formula; space group; method; result
ordered Ga₀.₅Al₀.₅Sb; R3m, no. 160; AMSET without the carriers' screening of phonons (r²SCAN's bands fitted to HSE06's, with spin-orbit coupling); "AMSET-predicted Seebeck coefficient α at 600 K for 10¹⁹ cm⁻³ electron doping -289 μV K⁻¹; polar optical phonon scattering rate of electrons in the pure crystal at 600 K 11.2 per ps; relative contribution of polar optical phonons to electron scattering in the pure crystal at 600 K 71 %"
CaPd₈(301) surface; I4/mmm, no. 139; r2SCAN; E_surf 1.31 J/m2
CdGa₁₀O₁₆(112̄0) surface; R3m, no. 160; r2SCAN; E_surf 1.44 J/m2
CdInSbTe; Pmn2₁, no. 31; r2SCAN; "shear modulus 18 GPa; elastic modulus 47 GPa"